DFT results

r2SCAN with HSE06 band edges gives interstitial H in Al₄CO₄ [Cmc2₁] (in the growth regime where the defect forms most readily) an energy of formation for net charge +1 with the electron chemical potential at the VBM of -1.44 eV, an energy of formation for net charge 0 with the electron chemical potential at the VBM of 2.78 eV and an energy of formation for net charge -1 with the electron chemical potential at the VBM of 5.72 eV.
r2SCAN+rVV10 with HSE06 band edges predicts that a N atom occupying a Se lattice site in HgZnSe₂ [I4̄2d] (in the growth regime where the defect forms most readily) has an energy of formation for net charge +1 with the electron chemical potential at the VBM of 4.01 eV, an energy of formation for net charge 0 with the electron chemical potential at the VBM of 3.91 eV and an energy of formation for net charge -1 with the electron chemical potential at the VBM of 3.93 eV.
r2SCAN with HSE06 band edges predicts that Cl on O's site in SbO(AsO4) [P212121] (site 4a at 0.05 0.5 0.97, in the growth that favours it most) has an energy of formation for net charge +1 with the electron chemical potential at the VBM of -0.72 eV, an energy of formation for net charge 0 with the electron chemical potential at the VBM of 2.38 eV and an energy of formation for net charge -1 with the electron chemical potential at the VBM of 4.94 eV.
r2SCAN with HSE06 band edges gives a Sb atom occupying a Sn lattice site in Cu₂ZnSnSe₃S [P1] (in the growth regime where the defect forms most readily) an energy of formation for net charge +1 with the electron chemical potential at the VBM of 0.31 eV, an energy of formation for net charge 0 with the electron chemical potential at the VBM of 0.86 eV and an energy of formation for net charge -1 with the electron chemical potential at the VBM of 1.80 eV.
r2SCAN with HSE06 band edges gives a Cl atom occupying an O lattice site in Sr₄CaO₅ [I4/m] (2b (0 0 0.5), allowed μi giving the lowest defect E_form) (remark: further charges may be stable) an energy of formation for net charge +1 with the electron chemical potential at the VBM of -2.59 eV and an energy of formation for net charge 0 with the electron chemical potential at the VBM of 2.28 eV.
r2SCAN with HSE06 band edges gives a Zr atom occupying an Y lattice site in X1-Y₂SiO₅ (crystallographic site 4e at (0.03, 0.13, 0.23), synthesis conditions most favoring the defect) an energy of formation for net charge +1 with the electron chemical potential at the VBM of -3.56 eV, an energy of formation for net charge 0 with the electron chemical potential at the VBM of 1.64 eV and an energy of formation for net charge -1 with the electron chemical potential at the VBM of 7.34 eV.
r2SCAN with HSE06 band edges predicts that Sb on Sn's site in Mg2SnSiP4 [I-4] (in the growth that favours it most) has an energy of formation for net charge +1 with the electron chemical potential at the VBM of -0.20 eV, an energy of formation for net charge 0 with the electron chemical potential at the VBM of 1.49 eV and an energy of formation for net charge -1 with the electron chemical potential at the VBM of 3.59 eV.
r2SCAN with HSE06 band edges gives a F atom occupying an O lattice site in Ba₂BiSbO₆ [R3̄] (in the growth regime where the defect forms most readily) an energy of formation for net charge +1 with the electron chemical potential at the VBM of -0.62 eV, an energy of formation for net charge 0 with the electron chemical potential at the VBM of 2.21 eV and an energy of formation for net charge -1 with the electron chemical potential at the VBM of 4.23 eV.
r2SCAN+rVV10 with HSE06 band edges predicts that antisite Cu on the Be sublattice in Cu₂BeSiTe₄ [I4̄2m] (in the growth regime where the defect forms most readily) has an energy of formation for net charge 0 with the electron chemical potential at the VBM of 0.09 eV and an energy of formation for net charge -1 with the electron chemical potential at the VBM of 0.12 eV.
r2SCAN+rVV10 with HSE06 band edges gives antisite S on the Mo sublattice in MoSeS [P3̄m1] (in the growth regime where the defect forms most readily) (remark: further charges may be stable) an energy of formation for net charge +2 with the electron chemical potential at the VBM of 4.35 eV, an energy of formation for net charge +1 with the electron chemical potential at the VBM of 4.02 eV, an energy of formation for net charge 0 with the electron chemical potential at the VBM of 3.78 eV, an energy of formation for net charge -1 with the electron chemical potential at the VBM of 4.49 eV and an energy of formation for net charge -2 with the electron chemical potential at the VBM of 5.71 eV.
r2SCAN with HSE06 band edges gives a P atom occupying a Se lattice site in RuAsSe [P2₁] (Wyckoff 2a (0.16, 0.37, 0.57), at the chemical potential limit that most favors the defect) an energy of formation for net charge 0 with the electron chemical potential at the VBM of 1.21 eV and an energy of formation for net charge -1 with the electron chemical potential at the VBM of 1.23 eV.
r2SCAN with HSE06 band edges gives a vacancy on the Ti sublattice in sillenite Bi₁₂TiO₂₀ (in the growth regime where the defect forms most readily) (remark: further charges may be stable) an energy of formation for net charge +1 with the electron chemical potential at the VBM of 2.27 eV, an energy of formation for net charge 0 with the electron chemical potential at the VBM of 3.58 eV, an energy of formation for net charge -1 with the electron chemical potential at the VBM of 4.89 eV, an energy of formation for net charge -2 with the electron chemical potential at the VBM of 6.76 eV and an energy of formation for net charge -4 with the electron chemical potential at the VBM of 8.66 eV.
r2SCAN with HSE06 band edges predicts that a N atom occupying a S lattice site in Sc₂S₃ [Fddd] (Wyck. 32h, x/a = 0.12, y/b = 0.37, z/c = 0.21, allowed chemical potentials that minimize the defect's E_f) has an energy of formation for net charge +1 with the electron chemical potential at the VBM of 2.20 eV and an energy of formation for net charge -1 with the electron chemical potential at the VBM of 2.61 eV.
r2SCAN with HSE06 band edges gives S vacancy in ZnS [P3m1] (site 1a at 0 0 0.34, in the growth that favours it most) (remark: further charges may be stable) an energy of formation for net charge +2 with the electron chemical potential at the VBM of -1.23 eV, an energy of formation for net charge +1 with the electron chemical potential at the VBM of 0.83 eV, an energy of formation for net charge 0 with the electron chemical potential at the VBM of 2.00 eV, an energy of formation for net charge -1 with the electron chemical potential at the VBM of 4.99 eV and an energy of formation for net charge -2 with the electron chemical potential at the VBM of 7.97 eV.
r2SCAN with HSE06 band edges predicts that a N atom occupying an O lattice site in Pb₅ZrTi₄O₁₅ [Cmm2] (8f (0.25, 0.35, 0.35), growth conditions giving the lowest defect formation energy) has an energy of formation for net charge +3 with the electron chemical potential at the VBM of 1.62 eV, an energy of formation for net charge +2 with the electron chemical potential at the VBM of 1.97 eV, an energy of formation for net charge 0 with the electron chemical potential at the VBM of 3.57 eV and an energy of formation for net charge -1 with the electron chemical potential at the VBM of 4.14 eV.
r2SCAN+rVV10 with HSE06 band edges gives an As atom occupying a Si lattice site in orthorhombic SiSe₂ (in the growth regime where the defect forms most readily) an energy of formation for net charge +1 with the electron chemical potential at the VBM of 0.28 eV, an energy of formation for net charge 0 with the electron chemical potential at the VBM of 0.98 eV and an energy of formation for net charge -1 with the electron chemical potential at the VBM of 2.46 eV.